DFT results

cubic NiRhPdGa (F-43m) | WC | density of states within about 0.2 eV of the Fermi level 1.112 states/eV per atom | mean Fermi velocity 1.730 10⁵ m/s | spin polarisation near the Fermi level -69.54 % | largest spin moment on one atom 0.621 μB
Pd5Cu4 (I4/mmm), +2% biaxial strain in the (100) plane, other dimensions held | DFT-LDA | density of states within about 0.2 eV of the Fermi level 0.805 states/eV per atom